Computed values

When ordered Sn0.125Ge0.875 (space group I-42m, #121) is calculated with PET-OMat-S (machine-learned potential), the heat of formation is 0.23 eV/atom.